Task: estimate the DFT-r2SCAN result for AuPtSc2 in #123.
Answer: spectral width of the hyperbolic region 0.00 eV, chroma √(a*² + b*²) 34, lightness L* 70, a* (redness/greenness) 10, colour coordinate b* 32 and lowest plasma energy ħω_p over all polarisations 6.41 eV

Task: estimate the r²SCAN+rVV10 result for Mg2PdIn2 in I4/mmm.
Answer: spectral width of the hyperbolic region 0.00 eV, chroma √(a*² + b*²) 4, lightness L* 94, a* (redness/greenness) -1, colour coordinate b* 4 and lowest plasma energy ħω_p over all polarisations 7.55 eV

Task: estimate the r²SCAN+rVV10 result for ZrSiI in #129.
Answer: spectral width of the hyperbolic region 0.10 eV, chroma √(a*² + b*²) 5, lightness L* 67, a* (redness/greenness) 3, colour coordinate b* 3 and lowest plasma energy ħω_p over all polarisations 1.11 eV

Task: estimate the r²SCAN+rVV10 result for Zn5Sr in #191.
Answer: spectral width of the hyperbolic region 0.00 eV, chroma √(a*² + b*²) 4, lightness L* 83, a* (redness/greenness) -2, colour coordinate b* -4 and lowest plasma energy ħω_p over all polarisations 5.70 eV

Task: estimate the DFT-r2SCAN result for Pd2CuAl3 in P-3m1.
Answer: spectral width of the hyperbolic region 0.00 eV, chroma √(a*² + b*²) 2, lightness L* 73, a* (redness/greenness) -1, colour coordinate b* -2 and lowest plasma energy ħω_p over all polarisations 5.91 eV

Task: estimate the DFT-r2SCAN result for CsCl-type CdCa.
Answer: spectral width of the hyperbolic region 0.00 eV, chroma √(a*² + b*²) 12, lightness L* 75, a* (redness/greenness) -10, colour coordinate b* -7 and lowest plasma energy ħω_p over all polarisations 6.47 eV

Q: What does DFT-r2SCAN give for Y2Cu2In in P4/mbm?
A: The spectral width of the hyperbolic region is 0.00 eV, the chroma √(a*² + b*²) is 6, the lightness L* is 73, the a* (redness/greenness) is 6, the colour coordinate b* is 0.00 and the lowest plasma energy ħω_p over all polarisations is 3.30 eV.

Q: What does DFT-r2SCAN give for MgLi2Ge3 in #10?
A: The spectral width of the hyperbolic region is 0.00 eV, the chroma √(a*² + b*²) is 1, the lightness L* is 89, the a* (redness/greenness) is 0.00, the colour coordinate b* is 1 and the lowest plasma energy ħω_p over all polarisations is 5.76 eV.